DFT results

Q: What does HSE give for Ta2BaSe2S4 [Cm] (remark: doubtful: the cell and its end members may not have kept one structure)?
A: The mixing energy relative to BaTa2S6 and BaTa2Se6 in the C2/m structure is -6.093 meV per atom.